Computed values

1. amorphous-phase InGaZnO$_{4}$, Zn atom (bonded to 5 O; 3.91 Å from the defect) at interstitial H (charge -1; as H on metal; nearest metals Zn at 1.6 Å, In at 1.9 Å, Zn at 2.6 Å, Ga at 3.0 Å and In at 3.3 Å): HSE06 on r2SCAN geometries (remark: such values missed their lab check; a learned potential made the glass; usually not the lowest form at this charge) quadrupole coupling C_Q of ⁶⁷Zn 23.5 MHz
2. amorphous In-Zn oxide (In:Zn = 1:3), Zn atom (bonded to 4 O at 1.90 to 2.10 Å), defect-free, quenched sample 3: HSE06 on r2SCAN geometries (remark: such values missed their lab check; a learned potential made the glass; the sign means little, as η is near 1) quadrupole coupling C_Q of ⁶⁷Zn -19.2 MHz